DFT results

Q: What does HSE06+SOC give for hole-type charge carriers in LuAlO<sub>3</sub> (LuAP) in Imma, No. 74?
A: The thermoelectric power (TEP) at 300 K with doping of 1e+18 per cubic centimetre is 589 uV/K, the thermoelectric power (TEP) at 300 K with doping of 1e+19 per cubic centimetre is 392 uV/K, the thermoelectric power (TEP) at 300 K with doping of 1e+20 per cubic centimetre is 209 uV/K and the thermoelectric power (TEP) at 300 K with doping of 1e+21 per cubic centimetre is 89 uV/K.

Q: What does DFT-r2SCAN give for RuLa<sub>2</sub>Si<sub>2</sub> in C2/m, No. 12?
A: The cell volume per atom is 22.9 Å3/atom.

Task: estimate the DFT-r2SCAN result for Pt<sub>9</sub>IrMn<sub>2</sub> in P4/mmm, No. 123.
Answer: Ir NQCC (absolute value) 25.1 MHz and highest nuclear quadrupole resonance frequency of iridium 12.6 MHz

Q: What does r2SCAN+rVV10 with HSE06 band edges give for the tetragonal PdS(110)/rhombohedral CuRhO<sub>2</sub>(10-14) heterointerface (remark: this method missed its lab check)?
A: The valence band lineup (film measured from the substrate) is -0.03 eV.

Q: What does r2SCAN+rVV10 with HSE06 band edges give for Gd substituting for Pb (Gd<sub>Pb</sub>) in galena (lead(II) sulfide) in Fm-3m, No. 225 (in the growth that favours it most) (remark: further charges may be stable)?
A: The formation energy (charge +1, Fermi level at VBM) is -0.55 eV and the formation energy (charge 0, Fermi level at VBM) is 0.26 eV.

Task: estimate the DFT-r2SCAN result for HgFe(SCN)<sub>4</sub> (iron mercury thiocyanate) in I-4, No. 82.
Answer: rms atomic displacement of mercury per Cartesian direction at 298 K 0.196 angstrom, rms atomic displacement of iron per Cartesian direction at 298 K 0.189 angstrom, rms atomic displacement of carbon per Cartesian direction at 298 K 0.185 angstrom, rms atomic displacement of nitrogen per Cartesian direction at 298 K 0.208 angstrom and rms atomic displacement of sulfur per Cartesian direction at 298 K 0.201 angstrom

Q: What does DFT-r2SCAN give for Ir<sub>2</sub>TaSc in Pm, No. 6?
A: The EFG asymmetry parameter η at the Ta site is 0.50.

Task: estimate the r2SCAN+SOC result for MoBaNaF<sub>6</sub> in P312, No. 149.
Answer: Mo orbital moment for magnetization along the c axis -0.070 Bohr magnetons and orbital magnetic moment of molybdenum with spins along [1 −1 0] -0.068 Bohr magnetons